Calculated properties

## Ga3InAs4 at +1.8% strain
golden rule on k·p from HSE with spin-orbit coupling, exact exchange interpolated by composition results
radiative coefficient B: 1.29 10⁻¹⁰ cm³/s

## GaIn<sub>3</sub>As<sub>3</sub>P under −2% strain
golden rule on k·p from HSE with spin-orbit coupling, exact exchange interpolated by composition results
radiative coefficient B: 0.974 10⁻¹⁰ cm³/s

## calculated GaIn<sub>3</sub>As<sub>4</sub> structure
VASP (HSE06, coarse mesh) results
radiative coefficient B: 0.425 10⁻¹⁰ cm³/s
log10 of the direct electron Auger coefficient Cn: -27.88 cm⁶/s
height of the lowest X or L valley: 0.623 eV

## GaIn3As3Sb at −0.5% strain
VASP (HSE06, coarse mesh) results
radiative coefficient B: 0.222 10⁻¹⁰ cm³/s
log10 of the direct hole Auger coefficient Cp: -26.28 cm⁶/s
height of the lowest X or L valley: 0.536 eV

## GaInSb<sub>2</sub> under +1.1% strain
golden rule on k·p from HSE with spin-orbit coupling, exact exchange interpolated by composition results
radiative coefficient B: 0.300 10⁻¹⁰ cm³/s

## InAs under −2% strain
VASP (mBJ) results
radiative coefficient B: 0.407 10⁻¹⁰ cm³/s
log10 of the direct hole Auger coefficient Cp: -27.44 cm⁶/s
height of the lowest X or L valley: 0.951 eV